{"formula": "amorphous Ga2O3", "case": "Ga atom (bonded to 5 O at 1.88 to 1.97 Å), defect-free, quenched sample 5", "xc": "r2SCAN with semicore states", "remark": "such values missed their lab check; a learned potential made the glass", "⁷¹Ga QCC (C_Q) [MHz]": 15.4}